Calculated properties

DD-PBE0 predicts that an O vacancy holding one H in amorphous In-Ga oxide (In:Ga = 3:1) (Fermi level at the conduction band minimum, against ½O2 and ½H2) (remark: a learned potential made the glass; not checked against measurements) has a standard deviation over sites of the formation energy (charge +1) of 0.38 eV.
r2SCAN predicts that a complex of C replacing Al and F replacing O in alpha-Al2O3 (charge state +2) (remark: such values missed their lab check, which had only other elements) has an initial-state Al 2p binding-energy shift from the perfect crystal (one atom 2.2 Å from the defect's centre) of 1.35 eV, an initial-state Al 2p binding-energy shift from the perfect crystal (one atom 2.5 Å from the defect's centre) of 0.34 eV, an initial-state Al 2p binding-energy shift from the perfect crystal (one atom 2.9 Å from the defect's centre, the lower in value of 2 sorts there) of 0.81 eV, an initial-state Al 2p binding-energy shift from the perfect crystal (one atom 2.9 Å from the defect's centre, the higher in value of 2 sorts there) of 1.09 eV and an initial-state Al 2p binding-energy shift from the perfect crystal (one atom 3.3 Å from the defect's centre) of 1.02 eV.
r2SCAN-D4//PBE0-D3(BJ) predicts that the gas-phase reaction IrCp(C2H4)2 + NH3 → Ir(NH2)(C2H4)2 + CpH (remark: not checked against measurements) has a reaction enthalpy at 298 K of 202.1 kJ/mol.
harmonic transition-state theory on optB88-vdW//rev-vdW-DF2 predicts that the reaction CN* → C* + N* on Co/Si-terminated CoSi(100) (remark: the same calculation in rev-vdW-DF2 missed its lab check on barriers; the surface itself rearranges) has a log10 of the backward rate constant in s⁻¹ (300 °C, per site at unit coverages) of 1.4.
RPBE-D3//r2SCAN+rVV10 gives AlMe2Cl adsorbed on a free monolayer of WSe2 (coverage 0.66 per nm², intact) (remark: not checked against measurements) an adsorption energy (against half a free [AlMe2Cl]2 molecule) of -0.09 eV.
r2SCAN+rVV10 gives wurtzite Al0.67Sc0.33N with 8.33% Y on the cation sublattice ((0001) film, +3% biaxial strain, one Al28Sc16Y4N48 SQS) (remark: not checked against measurements) a lattice constant a of 3.426 Å and a lattice constant c of 4.789 Å.
r2SCAN gives a Ga atom (bonded to 5 O; to 6 O without the defect; 3.64 Å from the defect) at an O vacancy holding one H (charge -1; as H on metal; the missing O was bonded to 4 In; nearest metals In at 2.0 Å, In at 2.1 Å, In at 2.2 Å, In at 2.8 Å and Ga at 3.3 Å) in non-crystalline In-Ga oxide of metal composition In:Ga = 1:2 (remark: such values missed their lab check; a learned potential made the glass; metals trap two of the electrons, and in HSE06 such forms are almost never as stable as charge +1) a quadrupole coupling C_Q of ⁷¹Ga of -29.6 MHz and a field-gradient asymmetry η of 0.62.
ωB97M-V//ωB97X-D3(BJ) predicts that gaseous Hf(O)H2 (name: dihydridooxohafnium) has a Hf 5d share of the extra electron's orbital in the relaxed anion of 36 %, a Hf 6s share of the extra electron's orbital in the relaxed anion of 30 %, a H 1s share of the extra electron's orbital in the relaxed anion of 6 %, a share of the extra electron's orbital in the relaxed anion that lies outside the free atoms' occupied shells of 26 % and a root-mean-square radius of the extra electron's orbital in the relaxed anion of 2.0 Å.
r2SCAN+rVV10 predicts that a parallel bilayer of SnSe2 on HfSe2 in AbC AbC stacking (sites lettered from the bottom, anions in capitals, strained to a common lattice) (remark: not checked against measurements) has an interlayer spacing between the facing atomic planes of 3.134 Å, an electrostatic potential step (vacuum above minus below) of -30.8 mV, an interlayer shear mode of rigid layers of 14.3 cm-1, an interlayer breathing mode of rigid layers of 26.7 cm-1 and an electron transfer from the lower layer to the upper of 1.42 ×10¹² cm⁻².
PBE0-D3(BJ)//ωB97X-D3(BJ) gives gaseous VO2 (name: vanadium dioxide) (remark: not checked against measurements) an adiabatic electron affinity of 1.99 eV.
r2SCAN-D4/SMD//B3LYP-D4 predicts that Si–N bond cleavage in Si(NH2)3-NHSi(OH)3 (silicon nitride cluster model) via acid hydrolysis with aqueous H3O⁺ (associative attack at 1 molar etchant, with 3 more water molecules included explicitly) (remark: this method missed its lab check; probably overstates the barrier, as another protonated group would leave first; ωB97M-V's Si-N barriers are far below those from measured etch rates) has a Gibbs energy barrier at 25 °C (largest rise from the reactants or any minimum reached first) of 54.0 kJ/mol and a log10 of the Eyring rate per bond in s⁻¹ (25 °C, 1 mol/L of etchant) of 3.3.
ωB97M(2)//PBE0-D3(BJ) gives the gas-phase reaction TaCl4(OiPr) → TaHCl4 + Me2CO (remark: not checked against measurements; the saddle lies below the separated products; a structure keeps a stray imaginary mode) an activation enthalpy at 298 K (one step) of 163.4 kJ/mol.
transition-state theory on HSE06-D3(BJ)//r2SCAN+rVV10 gives tetrakis(dimethylamido)hafnium adsorbed on a full inhibitor layer of ethanol (bound by EtOH + OH* → C2H5O* + H2O; 4.5 per nm²), less one molecule per cell, on hydroxylated m-ZrO2(-111) with 4.5 × 10¹⁴ bridging OH/cm² (1.33 nm² of surface per supercell) (remark: not checked against measurements; with estimated vibrations) a Arrhenius activation energy of molecular desorption (250 °C) of 1.29 eV, a log10 of the rate constant of molecular desorption in s⁻¹ (150 °C) of 7.3, a log10 of the rate constant of molecular desorption in s⁻¹ (250 °C) of 10.2 and a log10 of the rate constant of molecular desorption in s⁻¹ (350 °C) of 12.2.
RPBE//rev-vdW-DF2 gives the reaction CH2CHCHCH2* + O* → CH2CHCHCH* + OH* on Ru(10-15) (remark: not checked against measurements) a reaction energy (each species adsorbed separately) of 1.01 eV.
RPBE-D3//r2SCAN+rVV10 gives EtOH adsorbed on β-Si3N4(0001) with 6.0 F and 6.0 NH per nm² (not dissociated, surface concentration 0.67E14 cm-2) (remark: not checked against measurements) an adsorption energy (negative if bound) of -0.51 eV.
r2SCAN ΔSCF on HSE06 geometries gives an O atom (bonded to 3 Al at 1.76 to 1.89 Å; 2.7 Å from the defect's centre; 2.4 Å into the amorphous Al2O3 from the interface) at an O vacancy (charge +2; 2.0 Å into the amorphous Al2O3 from the interface) in a stack of amorphous Al2O3 on an amorphous InGaZnO4 substrate (remark: atoms' shifts narrowly missed their lab check; one small model of the interface; includes a wider rearrangement of the stack; the band offset between the layers probably has the wrong sign) a core-level O 1s binding-energy shift (relative to the mean line inside the amorphous InGaZnO4 without the defect) of 0.51 eV.